Simulation summary

- Cd3Mg3S5Se [No. 6], point defect Al_Mg (site 3 of 3), substitution level 1/6: HSE06 hybrid DFT computed widest DOS gap near the Fermi level EF 2.102 eV, computed HOMO-LUMO gap 0.000 eV